At the B3LYP+SOC level, trigonal HgMg3Se3Te (space group P3m1) (under biaxial strain of +2.4% in the (11-20) plane) shows a calculated electronic band gap of 1.03 eV.